- Cs3Rh2Br9 (P63/mmc): r²SCAN+rVV10 nearest neighbours (Rh–Br) 2.46 Å, nearest neighbours (Cs–Br) 3.69 Å
- TaVSi (Pnma): DFT (r2SCAN) nearest neighbours (V–Si) 2.43 Å, nearest neighbours (Ta–Si) 2.60 Å